First-principles data

Compound; Symmetry; System; Functional; Remark; Result
Nb8FeCoSi2; No. 89; -; MACE-MPA-0 (machine-learned potential); -; bulk modulus 200 GPa
MgCdSSe; R3m; (11-20) surface, 8.3 Å film; MACE-MPA-0 (machine-learned potential); -; surface energy 0.38 J/m²
Hf2CSi; No. 31; -; PBEsol; -; density of states within about 0.2 eV of the Fermi level 0.446 states/eV per atom
palladium monoselenide; No. 194; (10-10) face, 13.3 Å slab; LDA; doubtful: it includes the strain energy of another functional's geometry; surface energy 0.75 J/m²
Sc2AlN3; No. 71; -; SevenNet-l3i5 (machine-learned potential); -; volume 10.6 Å³ per atom
BaSrZrTiO6; F-43m; -; PBE; -; formation energy -3.22 eV per atom
Al2InGa9N12; Cm; -; PBEsol; -; "mean distance from In to its 4 nearest neighbours 2.124 Å; mean distance from Al to its 4 nearest neighbours 1.891 Å"
CSi7; No. 160; (11-20) face, 7.3 Å slab; PBEsol; -; work function 4.98 eV